DFT results

r²SCAN+rVV10 with HSE06 band edges run on P-3m1 SrZn2P2 (10-11)/I4/mmm Ba2ZnN2 (001) interface, fit 2 finished: E_v(SrZn2P2) - E_v(Ba2ZnN2) = 0.424 eV, E_c(SrZn2P2) - E_c(Ba2ZnN2) = 0.686 eV